Computed values

With r2SCAN meta-GGA, we obtain for CaAgTeF (P4/nmm) a theoretical smallest valence-to-conduction band gap at the same k-point of 1.829 eV.
Calculations on Hf4MoGe3 (I4/mcm) with HSE06 hybrid DFT yield a theoretical bandgap energy of 0.00 eV.
With HSE06 hybrid DFT, we obtain for trigonal strontium tantalum titanium oxide Sr3Ta2TiO9 (P-3m1) (-0.8% uniaxial strain along [11-20]) a theoretical bandgap energy of 0.00 eV.
With SevenNet-0 (machine-learned potential), we obtain for NbMoAl6 (P4/mmm) (-4.5% uniaxial strain along [001]) an E_strained − E_unstrained of 13.78 meV per atom and a uniaxial normal stress (compression negative) of -6.715 GPa.
With PET-OMAD-S (machine-learned potential), we obtain for tetragonal Hf-Zr-Zn compound HfZr2Zn3 (I4/mmm) (I4/mmm order with 56% unlike pairs) a configurational energy (P4/mmm ordering taken as zero) of -0.048 meV per atom.
With r²SCAN+D3(BJ), we obtain for triclinic C18H4Br4N4S4 (P-1) (remark: doubtful) a directionally averaged hole effective mass (harmonic mean) of 1.756 m_e.
With HSE06+D3, we obtain for monoclinic C2H6Se6 (P21/c) (-1% uniaxial strain along [010]) (remark: doubtful) a directionally averaged hole effective mass (harmonic mean) of 2.676 m_e.
With HLE17, we obtain for orthorhombic BiNSe2F6 (Cmmm) (remark: doubtful) a directionally averaged hole effective mass (harmonic mean) of 1.072 m_e.
Calculations on A15 V3Ir (Pm-3n) (+2.4% biaxial strain in the (110) plane) with TASK (remark: doubtful) yield a D(E) averaged from about 0.2 eV below to about 0.2 eV above EF of 0.559 states/eV per atom.
Calculations on orthorhombic titanium tungsten nickel silicide TiWNiSi3 (Amm2) with SCAN (remark: doubtful: it includes the strain energy of another functional's geometry) yield an enthalpy of formation of -0.28 eV/atom.
With DFT (PBEsol), we obtain for tetragonal ordered Zn0.2Cd0.8Se (I-4) an average electron effective mass of 0.06 m_e.
Calculations on orthorhombic ordered SnS0.75Te0.25 (Amm2) (+1.6% biaxial strain in the (100) plane, other dimensions held) with AM05 yield an E_strained − E_unstrained of 4.491 meV per atom and a mean in-plane stress (negative in compression) of 1.625 GPa.